## RhAsS (#29)
HSE results
calculated band gap: 1.9 eV
experiment: RhAsS (phase not stated): band gap 1.2 eV

## NdZnPO (R-3m), temperature: 600, doping: 20
r²SCAN results
conductivity mass with 10²⁰ electrons per cm³ at 600 K: 0.82 mₑ
complexity factor with 10²⁰ electrons per cm³ at 600 K: 4.6
peak power factor with electrons at 600 K for 10 fs along the best axis: 60.4 μW/(cm K²)
conductivity mass with 10²⁰ holes per cm³ at 600 K: 0.63 mₑ
complexity factor with 10²⁰ holes per cm³ at 600 K: 2.4
peak power factor with holes at 600 K for 10 fs along the best axis: 31.2 μW/(cm K²)

## kyawthuite (bismuth antimonate)
HSE results
calculated least direct gap: 4.53 eV

## VPtSi (#62)
r²SCAN results
net magnetic moment: 0.0 μB per atom

## CaMgSi (P4/nmm)
rev-vdW-DF2 results
net magnetic moment: 0.0 μB per atom

## Ca$_{5}$MgP$_{4}$ (#11)
r2SCAN+rVV10 results
calculated band gap: 1.5 eV

## LaRuPO (#129)
r²SCAN results
formation energy: -2.3 eV per atom

## PdZn$_{2}$Al (#216), wavelength: 633, thickness: 10
PBEsol, from the optical spectrum results
plasma energy of the free electrons: 7.80 eV